[collision theory for hard spheres 5 Å across] gas-phase SiH2Cl2 activation by IrH(PF3)3 through oxidative addition to yield IrH2(SiHCl2)(PF3)3 (remark: not checked against measurements; no saddle was found, and the real rate may be far lower; may be far slower at low pressure): decadic logarithm of an upper limit on the reaction rate constant in cm³ per molecule per second at 100 °C in the high-pressure limit = -9.6, decadic logarithm of an upper limit on the reaction rate constant in cm³ per molecule per second at 200 °C in the high-pressure limit = -9.6, decadic logarithm of an upper limit on the reaction rate constant in cm³ per molecule per second at 300 °C in the high-pressure limit = -9.5, decadic logarithm of an upper limit on the reaction rate constant in cm³ per molecule per second at 400 °C in the high-pressure limit = -9.5
[collision-limit rate theory on PW6B95-D3(BJ)//ωB97X-D3(BJ)] the gas-phase ligand exchange Al(C2H5)F2 + Zn(C2H5)2 → Al(C2H5)2F + Zn(C2H5)F (remark: not checked against measurements; no saddle was found, and the real rate may be far lower; one step's saddle wasn't found in DFT): decadic logarithm of an upper limit on the reaction rate constant in cm³ per molecule per second at 100 °C in the high-pressure limit = -20.0, decadic logarithm of an upper limit on the reaction rate constant in cm³ per molecule per second at 200 °C in the high-pressure limit = -17.8, decadic logarithm of an upper limit on the reaction rate constant in cm³ per molecule per second at 300 °C in the high-pressure limit = -16.3, decadic logarithm of an upper limit on the reaction rate constant in cm³ per molecule per second at 400 °C in the high-pressure limit = -15.2
[collision-limit rate theory on PBE0-D3(BJ)//ωB97X-D3(BJ)] protolytic elimination of HF from In(NH2)F2 + NH3 to form In(NH2)2F in the gas phase (remark: the same calculation in ωB97M-V missed its lab check on rates; no saddle was found, and the real rate may be far lower; the pair may be trapped as a complex): decadic logarithm of an upper limit on the reaction rate constant in cm³ per molecule per second at 100 °C in the high-pressure limit = -15.1, decadic logarithm of an upper limit on the reaction rate constant in cm³ per molecule per second at 200 °C in the high-pressure limit = -13.9, decadic logarithm of an upper limit on the reaction rate constant in cm³ per molecule per second at 300 °C in the high-pressure limit = -13.0, decadic logarithm of an upper limit on the reaction rate constant in cm³ per molecule per second at 400 °C in the high-pressure limit = -12.4
[collision theory for hard spheres 5 Å across] formation of Ti(N(CH3)2)(CH3)Cl2 and Al(N(CH3)2)2Cl from Ti(CH3)Cl3 and Al(N(CH3)2)3 via gas-phase ligand exchange (remark: not checked against measurements; no saddle was found, and the real rate may be far lower): decadic logarithm of an upper limit on the reaction rate constant in cm³ per molecule per second at 100 °C in the high-pressure limit = -9.6, decadic logarithm of an upper limit on the reaction rate constant in cm³ per molecule per second at 200 °C in the high-pressure limit = -9.6, decadic logarithm of an upper limit on the reaction rate constant in cm³ per molecule per second at 300 °C in the high-pressure limit = -9.5, decadic logarithm of an upper limit on the reaction rate constant in cm³ per molecule per second at 400 °C in the high-pressure limit = -9.5
[collision theory for hard spheres 5 Å across] gas-phase abstraction Ti(CH3CH(CH3)O)4 + OH → Ti(CH3CH(CH3)O)3(CH3C(CH3)O) + H2O (remark: not checked against measurements; no saddle was found, and the real rate may be far lower): decadic logarithm of an upper limit on the reaction rate constant in cm³ per molecule per second at 100 °C in the high-pressure limit = -9.3, decadic logarithm of an upper limit on the reaction rate constant in cm³ per molecule per second at 200 °C in the high-pressure limit = -9.2, decadic logarithm of an upper limit on the reaction rate constant in cm³ per molecule per second at 300 °C in the high-pressure limit = -9.2, decadic logarithm of an upper limit on the reaction rate constant in cm³ per molecule per second at 400 °C in the high-pressure limit = -9.1
[collision-limit rate theory on ωB97M-V//ωB97X-D3(BJ)] the gas-phase protolysis TiH3I + H2 → TiH4 + HI (remark: this method missed its lab check on rates; no saddle was found, and the real rate may be far lower): decadic logarithm of an upper limit on the reaction rate constant in cm³ per molecule per second at 100 °C in the high-pressure limit = -33.5, decadic logarithm of an upper limit on the reaction rate constant in cm³ per molecule per second at 200 °C in the high-pressure limit = -28.4, decadic logarithm of an upper limit on the reaction rate constant in cm³ per molecule per second at 300 °C in the high-pressure limit = -25.0, decadic logarithm of an upper limit on the reaction rate constant in cm³ per molecule per second at 400 °C in the high-pressure limit = -22.6
[collision-limit rate theory on CCSD(T)//ωB97X-D3(BJ)] protolytic elimination of HCl from NiCl2 + H2O2 to form Ni(OOH)Cl in the gas phase (remark: the same calculation in ωB97M-V missed its lab check on rates; no saddle was found, and the real rate may be far lower; a large T1 diagnostic): decadic logarithm of an upper limit on the reaction rate constant in cm³ per molecule per second at 100 °C in the high-pressure limit = -14.3, decadic logarithm of an upper limit on the reaction rate constant in cm³ per molecule per second at 200 °C in the high-pressure limit = -13.1, decadic logarithm of an upper limit on the reaction rate constant in cm³ per molecule per second at 300 °C in the high-pressure limit = -12.3, decadic logarithm of an upper limit on the reaction rate constant in cm³ per molecule per second at 400 °C in the high-pressure limit = -11.8
[collision-limit rate theory on ωB97M-V//ωB97X-D3(BJ)] protolytic elimination of HF from AlF3 + CH3SH to form Al(CH3S)F2 in the gas phase (remark: this method missed its lab check on rates; no saddle was found, and the real rate may be far lower): decadic logarithm of an upper limit on the reaction rate constant in cm³ per molecule per second at 100 °C in the high-pressure limit = -19.7, decadic logarithm of an upper limit on the reaction rate constant in cm³ per molecule per second at 200 °C in the high-pressure limit = -17.6, decadic logarithm of an upper limit on the reaction rate constant in cm³ per molecule per second at 300 °C in the high-pressure limit = -16.1, decadic logarithm of an upper limit on the reaction rate constant in cm³ per molecule per second at 400 °C in the high-pressure limit = -15.1
[collision-limit rate theory on r2SCAN-D4//ωB97X-D3(BJ)] gas-phase ligand-exchange reaction TaHBr4 + BH3 → TaH2Br3 + BH2Br (remark: not checked against measurements; no saddle was found, and the real rate may be far lower): decadic logarithm of an upper limit on the reaction rate constant in cm³ per molecule per second at 100 °C in the high-pressure limit = -16.0, decadic logarithm of an upper limit on the reaction rate constant in cm³ per molecule per second at 200 °C in the high-pressure limit = -14.3, decadic logarithm of an upper limit on the reaction rate constant in cm³ per molecule per second at 300 °C in the high-pressure limit = -13.2, decadic logarithm of an upper limit on the reaction rate constant in cm³ per molecule per second at 400 °C in the high-pressure limit = -12.5
[collision-limit rate theory on PW6B95-D3(BJ)//ωB97X-D3(BJ)] protolytic elimination of HCl from W(CH3O)3Cl2 + CH3OH to form W(CH3O)4Cl in the gas phase (remark: the same calculation in ωB97M-V missed its lab check on rates; no saddle was found, and the real rate may be far lower; a second search found a slower path, over a saddle; strong spin-orbit coupling is left out): decadic logarithm of an upper limit on the reaction rate constant in cm³ per molecule per second at 100 °C in the high-pressure limit = -13.5, decadic logarithm of an upper limit on the reaction rate constant in cm³ per molecule per second at 200 °C in the high-pressure limit = -12.9, decadic logarithm of an upper limit on the reaction rate constant in cm³ per molecule per second at 300 °C in the high-pressure limit = -12.5, decadic logarithm of an upper limit on the reaction rate constant in cm³ per molecule per second at 400 °C in the high-pressure limit = -12.1
[collision-limit rate theory on PBE0-D3(BJ)//ωB97X-D3(BJ)] gas-phase protolysis Rh(hfac)(CO)2 + (CH3)3CNH2 → Rh((CH3)3CNH)(CO)2 + Hhfac, Hhfac: hexafluoroacetylacetone (enol), hfac: hexafluoroacetylacetonate (remark: the same calculation in ωB97M-V missed its lab check on rates; no saddle was found, and the real rate may be far lower): decadic logarithm of an upper limit on the reaction rate constant in cm³ per molecule per second at 100 °C in the high-pressure limit = -28.2, decadic logarithm of an upper limit on the reaction rate constant in cm³ per molecule per second at 200 °C in the high-pressure limit = -24.0, decadic logarithm of an upper limit on the reaction rate constant in cm³ per molecule per second at 300 °C in the high-pressure limit = -21.2, decadic logarithm of an upper limit on the reaction rate constant in cm³ per molecule per second at 400 °C in the high-pressure limit = -19.3
[collision theory for hard spheres 5 Å across] the gas-phase ligand exchange Co(tmeda)Cl2 + AlI3 → Co(tmeda)ClI + AlClI2, tmeda: tetramethylethylenediamine (remark: not checked against measurements; no saddle was found, and the real rate may be far lower): decadic logarithm of an upper limit on the reaction rate constant in cm³ per molecule per second at 100 °C in the high-pressure limit = -9.7, decadic logarithm of an upper limit on the reaction rate constant in cm³ per molecule per second at 200 °C in the high-pressure limit = -9.7, decadic logarithm of an upper limit on the reaction rate constant in cm³ per molecule per second at 300 °C in the high-pressure limit = -9.7, decadic logarithm of an upper limit on the reaction rate constant in cm³ per molecule per second at 400 °C in the high-pressure limit = -9.6
[collision-limit rate theory on PW6B95-D3(BJ)//ωB97X-D3(BJ)] the gas-phase protolysis TiH3F + H2 → TiH4 + HF (remark: the same calculation in ωB97M-V missed its lab check on rates; no saddle was found, and the real rate may be far lower): decadic logarithm of an upper limit on the reaction rate constant in cm³ per molecule per second at 100 °C in the high-pressure limit = -41.7, decadic logarithm of an upper limit on the reaction rate constant in cm³ per molecule per second at 200 °C in the high-pressure limit = -34.7, decadic logarithm of an upper limit on the reaction rate constant in cm³ per molecule per second at 300 °C in the high-pressure limit = -30.2, decadic logarithm of an upper limit on the reaction rate constant in cm³ per molecule per second at 400 °C in the high-pressure limit = -27.0